## monoclinic PtAgO2 (P2/m, monoclinic), at a temperature of 300 K
r2SCAN results
lattice thermal conductivity along the a axis: 3.7 W m⁻¹ K⁻¹
κL along b: 18 W m⁻¹ K⁻¹
lattice part of the thermal conductivity along c: 7.1 W m⁻¹ K⁻¹

## monoclinic GdP5 (P2_1/m, monoclinic), at a temperature of 300 K
r2SCAN results
lattice thermal conductivity (kL): 6.9 W m⁻¹ K⁻¹
phonon thermal conductivity of the isotopically pure crystal: 7.0 W m⁻¹ K⁻¹
lattice thermal conductivity of a polycrystal with 100 nm grains: 3.8 W m⁻¹ K⁻¹
lattice component of thermal diffusivity: 4.1 mm²/s
isochoric heat capacity Cv: 1.70 MJ/(m³ K)
mode-heat-capacity-weighted average anharmonic linewidth as a percentage of frequency: 0.94

## tetragonal BeP2 (beryllium diphosphide) (P4_12_12, tetragonal), conduction electrons
r2SCAN + SOC results
S at carrier concentration 1e+18 cm⁻³ and T = 900 K: -669 uV/K
S at carrier concentration 1e+19 cm⁻³ and T = 900 K: -471 uV/K
S at carrier concentration 1e+20 cm⁻³ and T = 900 K: -275 uV/K
S at carrier concentration 1e+21 cm⁻³ and T = 900 K: -104 uV/K

## monoclinic CoTi2O10P2 (P2_1/c, monoclinic)
r2SCAN+U and HSE06 results
frequency of the most intense IR-active phonon: 654 1/cm
maximum IR mode intensity: 3652 km/mol
ΣI_IR: 20228 km/mol
highest longitudinal-optic (LO) polar mode frequency: 1227 1/cm

## monoclinic MoAlO3 (P2_1/m, monoclinic)
r2SCAN+U results
% change in a per 1% change in cell volume: 0.35
percent change in lattice parameter b per 1% change in volume: 0.14
per cent change in c-axis length for a unit-cell volume change of 1 per cent: 0.61

## orthorhombic AgSr2F6 (Cmce, orthorhombic)
r2SCAN results
heat of formation: -3.28 eV/atom

## monoclinic CrYO4F (C2/m, monoclinic), holes
r2SCAN + SOC results
remark: The holes are so heavy that they may hop rather than move in bands, which the calculation assumes
S at carrier concentration 1e+18 cm⁻³ and T = 900 K: 826 uV/K
S at carrier concentration 1e+19 cm⁻³ and T = 900 K: 628 uV/K
S at carrier concentration 1e+20 cm⁻³ and T = 900 K: 429 uV/K
S at carrier concentration 1e+21 cm⁻³ and T = 900 K: 228 uV/K

## rhombohedral RbBrF6 (rubidium hexafluorobromate) (R-3m, rhombohedral), holes
r2SCAN + SOC results
remark: The holes are so heavy that they may hop rather than move in bands, which the calculation assumes
S at carrier concentration 1e+18 cm⁻³ and T = 900 K: 838 uV/K
S at carrier concentration 1e+19 cm⁻³ and T = 900 K: 639 uV/K
S at carrier concentration 1e+20 cm⁻³ and T = 900 K: 441 uV/K
S at carrier concentration 1e+21 cm⁻³ and T = 900 K: 240 uV/K

## CuAu-I-type PdMn
r2SCAN results
rms thermal displacement of Mn atoms parallel to c at 298 K: 0.070 Å
298 K rms displacement ⟨u_⊥c²⟩^(1/2) of manganese atoms: 0.074 Å
rms thermal displacement of Pd atoms parallel to c at 298 K: 0.073 Å
298 K rms displacement ⟨u_⊥c²⟩^(1/2) of palladium atoms: 0.068 Å

## Mg5MnSb4 (P3m1)
r2SCAN+rVV10 and PBEsol+U results
highest longitudinal-optic (LO) polar mode frequency: 261 1/cm

## La2Rh2In (P4/mbm)
r2SCAN results
EPC constant λ: 0.96
Σλ_ν/λ for the three lowest phonon branches (ν = 1–3): 23 %
superconducting transition temperature: 4.9 K
Tc (anisotropic): 4.9 K
critical temperature Tc estimated with McMillan's equation: 5.0 K
Tc^AD: 5.2 K

## orthorhombic WCaBa2N4 (Fddd, orthorhombic)
r2SCAN results
high-frequency dielectric constant: 5.60
ionic part of the relative permittivity: 18.2
refraction index: 2.37
birefringence: 0.075
sub-bandgap reflectance: 0.165
electronic part of the polarisability (αel): 21.1 Å³ per formula unit

## tetragonal Sr5OS4 (I4, tetragonal), conduction electrons
r2SCAN + SOC results
peak thermoelectric power factor per relaxation time at room temperature: 11 ×10¹⁰ W/(m K² s)
peak thermoelectric power factor per relaxation time at 600 K: 28 ×10¹⁰ W/(m K² s)
peak thermoelectric power factor per relaxation time at 900 K: 44 ×10¹⁰ W/(m K² s)

## Cu2MgS2 (P-3m1)
r2SCAN + SOC results
Seebeck coefficient at zero doping and 900 K with 1/τ(E) ∝ DOS(E): -731 uV/K

## tetragonal AlKTe2 (I4/mcm, tetragonal), holes
r2SCAN + SOC results
S at carrier concentration 1e+18 cm⁻³ and T = 300 K: 574 uV/K
S at carrier concentration 1e+19 cm⁻³ and T = 300 K: 379 uV/K
S at carrier concentration 1e+20 cm⁻³ and T = 300 K: 198 uV/K
S at carrier concentration 1e+21 cm⁻³ and T = 300 K: 57 uV/K

## Na2PtF6 (P321), at 300 K
r2SCAN results
Λ_median of heat-carrying phonons: 16 nm
median group velocity of heat-carrying phonons: 1.5 km/s
median phonon scattering time for heat-carrying modes: 9.3 ps